O2Sn in No. 136, rutile-type structure, in tension along [110], other stresses relaxed by r2SCAN => Sn-O bond length (most elongated bond of this type) under a tensile strain of 0% 2.060 Å, Sn-O bond length (most elongated bond of this type) under a tensile strain of 1% 2.080 Å, Sn-O bond length (most elongated bond of this type) under a tensile strain of 2.5% 2.112 Å, Sn-O bond length (most elongated bond of this type) under a tensile strain of 5% 2.170 Å, Sn-O bond length (most elongated bond of this type) under a tensile strain of 7.5% 2.233 Å